Computed values

| Formula | Case | Method | Remark | Result |
|---|---|---|---|---|
| CH2C(C)CH2O adsorbed on the Ru (10-15) facet | - | RPBE//rev-vdW-DF2 | the same calculation in rev-vdW-DF2 missed its lab check | formation energy (against CH4(g), H2O(g) and H2(g)) 4.62 eV |
| F on O's site in amorphous InGaZnO4 of low density (5.24 g/cm³) | at an O site originally bonded to Ga at 1.82 Å, Ga at 1.89 Å, Zn at 2.03 Å, Fermi level at the conduction band minimum, against ½F2 and ½O2 | DFT-r2SCAN | a learned potential made the glass; not checked against measurements; one site in one model | formation energy (charge +1) -0.86 eV |
| CH2NH2 adsorbed on the Mo (321) facet | - | optB88-vdW//rev-vdW-DF2 | the same calculation in rev-vdW-DF2 missed its lab check | formation energy (against CH4(g), NH3(g) and H2(g)) -0.26 eV |